formula	system	functional	breaking germanium–chlorine bond distance [Å]	order of the breaking germanium-chlorine bond from Mayer analysis	breaking hydrogen–oxygen bond distance [Å]	order of the breaking hydrogen-oxygen bond from Mayer analysis	Ge···O separation in the nascent bond [Å]	Mayer bond order of the incipient Ge···O bond
activated complex in the gas-phase protolytic reaction between GeCl$_{3}$OCH$_{3}$ and CH$_{3}$OH that yields GeCl$_{2}$(OCH$_{3}$)$_{2}$ and HCl	on the singlet surface	ωB97X-D3(BJ)	2.78	0.39	1.10	0.59	1.88	0.71